First-principles data

- TiYC in #129: PBEsol (remark: without LO-TO splitting) highest optical phonon frequency at Γ 676 cm-1
- MgGeS2 in #186, lattice parameters set to MgSnS2 values: r2SCAN+rVV10 computed minimum direct energy gap 2.122 eV
- Ga4InN2As3 in #160: AM05 computed energy gap 0.00 eV
- AuZrMgLi in #216: HSE06 computed minimum direct energy gap 0.602 eV
- Ta2SrBaN2O4 in #107: r²SCAN me* 0.52 mₑ
- CaAu2GeS2Se2 in C2: PBEsol+SOC computed energy gap 1.04 eV
- Ga3In2As2Sb3 in #160, -1% (10-10) biaxial strain: PET-OMAD-S (machine-learned potential) lowest ω_opt(Γ) (< 0 if imaginary) 27.09 cm-1
- K3PS3 in R3m: MS0 direction-averaged hole mass mh (harmonic mean) 5.943 mₑ
- SnPbS2 in #38: r2SCAN+rVV10 formation energy -0.64 eV atom⁻¹
- GaRh6Mo in #123: r2SCAN+SOC formation energy -0.33 eV atom⁻¹
- SnBaF6 in #166, lattice parameters set to BaIrF6 values: SevenNet-l3i5 (machine-learned potential) (remark: without LO-TO splitting) highest optical phonon frequency at Γ 550 cm-1
- La2CoNiO6 in R-3, +2.4% shear strain between [11-20] and [1-100]: PBEsol (remark: doubtful) lowest ω_opt(Γ) (< 0 if imaginary) 24.61 cm-1
- SnHgNa2Se4 in #82: PBEsol (remark: doubtful) mean clamped-ion dielectric constant 6.137, orientationally averaged refractive index in the long-wavelength limit 2.477
- LaNbO4 in P2/c: r²SCAN lattice parameter along the a axis 5.302 Å, b lattice parameter 5.713 Å, lattice parameter c 5.494 Å, calculated density 5.935 g cm⁻³, mean nearest-neighbor separation 1.995 Å, conventional unit-cell parameter β 95.84 ° [expt.: LaNbO4 (monoclinic, C2/c): density = 5.906 g/cm³ (powder, X-ray density, XRD unit cell)]
- NbF2Cl2 in P2/c, at 4.5 GPa: HSE12 computed energy gap 0.00 eV
- CaZrH6 in Fm-3m: PET-MAD-S 1.6 (machine-learned potential) modulus of rigidity (Hill average) 11.49 GPa, Hill Young's modulus EH 30.34 GPa, C11 84.90 GPa, C12 -0.39 GPa, C44 2.70 GPa, Hill-averaged Poisson ratio 0.320